Computed values

Calculations on manganese thiophosphate (MnPS3) in No. 12 with r²SCANh yield a calculated E_gap of 2.96 eV. Measurements on it find a band gap of 3.0 eV (monoclinic).
With HSEsol, we obtain for h-terbium indate (remark: 4f levels left out) a calculated E_gap of 3.56 eV.
With rVV10, we obtain for rutile germanium(IV) oxide a calculated E_gap of 0.82 eV. As measured, GeO2 (P42/mnm) has an optical gap of 5.35 eV (rutile, direct-allowed transition).
With PBE0, we obtain for CaB3O3(OH)5·4H2O in No. 14 a calculated E_gap of 7.59 eV.